Calculated properties

At the PBEsol level, monoclinic scandium gallium oxide ScGaO₃ (C2/c, #15) shows a formation energy from the elements of -2.80 eV/atom.
At the r2SCAN level, trigonal PtSbSe (P3m1, #156) shows a formation energy from the elements of -0.40 eV/atom.
According to PBEsol, tetragonal Pb₃Cd₃S₂Te₄ (P4mm, #99) has a formation energy from the elements of -0.31 eV/atom.
According to SevenNet-0 (machine-learned potential), tetragonal Ac₂HfN₂Te₂ (I4/mmm, #139) has a formation energy from the elements of -1.57 eV/atom.
At the LDA level, tetragonal Ti-Pt compound Ti₃Pt₄ (I4/mmm, #139) (remark: doubtful: it includes the strain energy of another functional's geometry) shows a formation energy from the elements of -0.83 eV/atom.
At the optB88-vdW level, cubic Rh-Cu compound RhCu (Pm3̄m, #221) shows a formation energy from the elements of 0.17 eV/atom.
At the r2SCAN level, orthorhombic V-Ru-Ni-Pt compound VRuNiPt (Pmmm, #47) shows a formation energy from the elements of -0.33 eV/atom.
At the r2SCAN+rVV10 level, orthorhombic germanium monoselenide (Pmma, #51) shows a formation energy from the elements of -0.19 eV/atom. In the lab, GeSe (Pnma) shows a formation enthalpy of -50.3 kJ/mol (298.15 K).